[PBEsol] CsYHg2Cd2 in P-3m1: phonon-limited resistivity at 300 K along the best direction = 49.57 μΩ cm, ratio of the highest to the lowest resistivity by direction = 6.00, phonon-limited resistivity at 77 K by Ziman's formula = 15.40 μΩ cm, rise of the phonon-limited resistivity with temperature at 300 K = 0.34 % per K, Drude lifetime of the electrons at 300 K = 7.1 fs, plasma energy in PBEsol = 3.16 eV
[r2SCAN] α-WSi₂: phonon-limited resistivity at 300 K along the best direction = 8.19 μΩ cm, ratio of the highest to the lowest resistivity by direction = 1.46, phonon-limited resistivity at 77 K by Ziman's formula in r2SCAN = 0.98 μΩ cm, rise of the phonon-limited resistivity with temperature at 300 K in r2SCAN = 0.41 % per K, Drude lifetime of the electrons at 300 K in r2SCAN = 63.8 fs, plasma energy in r2SCAN = 2.72 eV; vs experiment: plasma energy = 1.7 eV (in the basal plane, optical)
[PBEsol] Sc₂InC MAX phase: phonon-limited resistivity at 300 K along the best direction = 20.96 μΩ cm, ratio of the highest to the lowest resistivity by direction = 33.91, phonon-limited resistivity at 77 K by Ziman's formula = 6.15 μΩ cm, rise of the phonon-limited resistivity with temperature at 300 K = 0.35 % per K, Drude lifetime of the electrons at 300 K = 11.3 fs, plasma energy in PBEsol = 3.74 eV
[PBEsol] hexagonal HfVGaC in #187: phonon-limited resistivity at 300 K along the best direction = 46.49 μΩ cm, ratio of the highest to the lowest resistivity by direction = 1.86, phonon-limited resistivity at 77 K by Ziman's formula = 8.08 μΩ cm, rise of the phonon-limited resistivity with temperature at 300 K = 0.38 % per K, Drude lifetime of the electrons at 300 K = 10.1 fs, plasma energy in PBEsol = 2.97 eV
[PBEsol] hexagonal La₃RhIn₅ in #189: phonon-limited resistivity at 300 K along the best direction = 69.98 μΩ cm, ratio of the highest to the lowest resistivity by direction = 2.04, phonon-limited resistivity at 77 K by Ziman's formula = 17.65 μΩ cm, rise of the phonon-limited resistivity with temperature at 300 K = 0.344 % per K, Drude lifetime of the electrons at 300 K = 9.6 fs, plasma energy in PBEsol = 2.45 eV
[PBEsol] tetragonal Zr₂CuSb₃ in #115: phonon-limited resistivity at 300 K along the best direction = 32.71 μΩ cm, ratio of the highest to the lowest resistivity by direction = 4.06, phonon-limited resistivity at 77 K by Ziman's formula = 7.88 μΩ cm, rise of the phonon-limited resistivity with temperature at 300 K = 0.35 % per K, Drude lifetime of the electrons at 300 K = 9.2 fs, plasma energy in PBEsol = 3.49 eV
[PBEsol] cubic MgRh₄Al₃ in #229: phonon-limited resistivity at 300 K along the best direction = 2.97 μΩ cm, ratio of the highest to the lowest resistivity by direction = 1.00, resistivity at 300 K of a square wire 8 nm wide = 27.9 μΩ cm
[r2SCAN] LaRh2Si2 in I4/mmm: phonon-limited resistivity at 300 K along the best direction = 15.52 μΩ cm, ratio of the highest to the lowest resistivity by direction = 2.14, phonon-limited resistivity at 77 K by Ziman's formula in r2SCAN = 3.24 μΩ cm, rise of the phonon-limited resistivity with temperature at 300 K in r2SCAN = 0.38 % per K, Drude lifetime of the electrons at 300 K in r2SCAN = 12.1 fs, plasma energy in r2SCAN = 4.10 eV
[PBEsol] cubic NaRhH₃ in #221: phonon-limited resistivity at 300 K along the best direction = 1.50 μΩ cm, ratio of the highest to the lowest resistivity by direction = 1.00, phonon-limited resistivity at 77 K by Ziman's formula = 0.08 μΩ cm, rise of the phonon-limited resistivity with temperature at 300 K = 0.717 % per K, Drude lifetime of the electrons at 300 K = 81.9 fs, plasma energy in PBEsol = 6.30 eV
[PBEsol] BaIr2In9 in P6/mmm: phonon-limited resistivity at 300 K along the best direction = 24.95 μΩ cm, ratio of the highest to the lowest resistivity by direction = 1.90, phonon-limited resistivity at 77 K by Ziman's formula = 8.10 μΩ cm, rise of the phonon-limited resistivity with temperature at 300 K = 0.341 % per K, Drude lifetime of the electrons at 300 K = 18.4 fs, plasma energy in PBEsol = 2.70 eV
[PBEsol] Ni2SbTe in P-6m2: phonon-limited resistivity at 300 K along the best direction = 12.95 μΩ cm, ratio of the highest to the lowest resistivity by direction = 1.21, phonon-limited resistivity at 77 K by Ziman's formula = 2.37 μΩ cm, rise of the phonon-limited resistivity with temperature at 300 K = 0.35 % per K, Drude lifetime of the electrons at 300 K = 11.5 fs, plasma energy in PBEsol = 5.56 eV
[PBEsol] cubic V₇Pt in #200: phonon-limited resistivity at 300 K along the best direction = 57.19 μΩ cm, ratio of the highest to the lowest resistivity by direction = 1.00, phonon-limited resistivity at 77 K by Ziman's formula = 6.10 μΩ cm, rise of the phonon-limited resistivity with temperature at 300 K = 0.38 % per K, Drude lifetime of the electrons at 300 K = 6.3 fs, plasma energy in PBEsol = 3.69 eV
[PBEsol] tetragonal LuMgNiIn₄ in #123: phonon-limited resistivity at 300 K along the best direction = 9.06 μΩ cm, ratio of the highest to the lowest resistivity by direction = 2.12, phonon-limited resistivity at 77 K by Ziman's formula = 2.07 μΩ cm, rise of the phonon-limited resistivity with temperature at 300 K = 0.35 % per K, Drude lifetime of the electrons at 300 K = 16.5 fs, plasma energy in PBEsol = 5.19 eV
[PBEsol] trigonal LiAu₂Al₂ in #164: phonon-limited resistivity at 300 K along the best direction = 7.25 μΩ cm, ratio of the highest to the lowest resistivity by direction = 1.14, phonon-limited resistivity at 77 K by Ziman's formula = 1.23 μΩ cm, rise of the phonon-limited resistivity with temperature at 300 K = 0.376 % per K, Drude lifetime of the electrons at 300 K = 17.6 fs, plasma energy in PBEsol = 5.95 eV
[PBEsol] rhombohedral Sr₂Pt in #166: phonon-limited resistivity at 300 K along the best direction = 20.84 μΩ cm, ratio of the highest to the lowest resistivity by direction = 1.10, phonon-limited resistivity at 77 K by Ziman's formula = 4.97 μΩ cm, rise of the phonon-limited resistivity with temperature at 300 K = 0.34 % per K, Drude lifetime of the electrons at 300 K = 33.1 fs, plasma energy in PBEsol = 2.62 eV
[r2SCAN] rhombohedral CaC₆: phonon-limited resistivity at 300 K along the best direction = 13.41 μΩ cm, ratio of the highest to the lowest resistivity by direction = 4.41, phonon-limited resistivity at 77 K by Ziman's formula in r2SCAN = 2.35 μΩ cm, rise of the phonon-limited resistivity with temperature at 300 K in r2SCAN = 0.44 % per K, Drude lifetime of the electrons at 300 K in r2SCAN = 7.3 fs, plasma energy in r2SCAN = 6.09 eV